Calculated properties

At the DFT (r2SCAN) level, ordered Cd$_{0.625}$Hg$_{0.375}$Te in Pm, monoclinic (Pm configuration, 50% heteroatomic pairs) shows an energy relative to the Pm order with 33% unlike pairs of 0.773 meV/atom.